{"compound": "Na₄Ce₃PmS₈", "space_group": "R3̄m", "method": "r2SCAN shifted to the HSE06 gap", "remark": "4f levels left out", "direct-transition absorption onset at α = 1 × 10⁴ cm⁻¹ [eV]": 2.90, "theoretical E_onset − Eg [eV]": 0.06, "direct-transition absorption onset at α = 10 × 10⁴ cm⁻¹ [eV]": 5.34, "optical absorption coefficient for vertical transitions at a wavelength of 589 nm [per μm]": 0.00, "theoretical maximum power conversion efficiency of a 0.5 μm thick solar cell from direct absorption [%]": 5.2}
{"compound": "CeMnInCl₆", "space_group": "P3̄1c", "method": "r2SCAN+U+rVV10 shifted to the HSE06 gap", "direct-transition absorption onset at α = 1 × 10⁴ cm⁻¹ [eV]": 5.04, "theoretical E_onset − Eg [eV]": 1.05, "direct-transition absorption onset at α = 10 × 10⁴ cm⁻¹ [eV]": 6.73, "optical absorption coefficient for vertical transitions at a wavelength of 589 nm [per μm]": 0.00, "theoretical maximum power conversion efficiency of a 0.5 μm thick solar cell from direct absorption [%]": 0.0}
{"compound": "Rb2MgCrF6", "space_group": "I4/mmm", "method": "r2SCAN+U shifted to the HSE06 gap", "direct-transition absorption onset at α = 1 × 10⁴ cm⁻¹ [eV]": 4.52, "theoretical E_onset − Eg [eV]": 0.07, "direct-transition absorption onset at α = 10 × 10⁴ cm⁻¹ [eV]": 9.02, "optical absorption coefficient for vertical transitions at a wavelength of 589 nm [per μm]": 0.00, "theoretical maximum power conversion efficiency of a 0.5 μm thick solar cell from direct absorption [%]": 0.0}
{"compound": "iron(II) chloride", "space_group": "C2/m", "method": "r2SCAN+U+rVV10 shifted to the HSE06 gap", "direct-transition absorption onset at α = 1 × 10⁴ cm⁻¹ [eV]": 3.64, "theoretical E_onset − Eg [eV]": 0.62, "direct-transition absorption onset at α = 10 × 10⁴ cm⁻¹ [eV]": 5.23, "optical absorption coefficient for vertical transitions at a wavelength of 589 nm [per μm]": 0.00, "theoretical maximum power conversion efficiency of a 0.5 μm thick solar cell from direct absorption [%]": 1.3}